At the vdW-DF-cx level, RbSeO2F (P2_1/m) shows a mean atomic volume of 20.0 Å3/atom.

According to SevenNet-0 (machine-learned potential), Ca2ScSbO6 (Fm-3m) has a mean atomic volume of 13.0 Å3/atom.

According to GGA-PBEsol, HfZrTaNbSn2 (C2) has a mean atomic volume of 20.5 Å3/atom.

At the PET-OMat-S (machine-learned potential) level, CrFe5Cu2 (I4/mmm) shows a mean atomic volume of 11.7 Å3/atom.